At the LDA level, ordered Sn₀.₅Ge₁.₅Pb₃ (No. 160) shows a formation enthalpy of 0.24 eV per atom.
According to mBEEF, Pt₄S (No. 114) (remark: doubtful: it includes the strain energy of another functional's geometry) has a formation enthalpy of 0.22 eV per atom.
At the PET-OMat-S (machine-learned potential) level, ZnPb4SeTe4 (Imm2) shows a formation enthalpy of -0.29 eV per atom.
According to revTPSS, Sc3Ag2In (P4/mmm) (remark: doubtful: it includes the strain energy of another functional's geometry) has a formation enthalpy of -0.35 eV per atom.
At the mBEEF level, Sn₂GePb (No. 187) (remark: doubtful: it includes the strain energy of another functional's geometry) shows a formation enthalpy of 0.11 eV per atom.
At the PBEsol level, KBa₂PtO₆ (No. 123) shows a formation enthalpy of -1.17 eV per atom.
According to HSE06, GdY3Ti4O12 (Pm) (remark: not the ground state; doubtful: it includes the strain energy of another functional's geometry) has a formation enthalpy of -3.41 eV per atom.
At the LDA level, ScCrIr₆ (No. 123) shows a formation enthalpy of -0.43 eV per atom.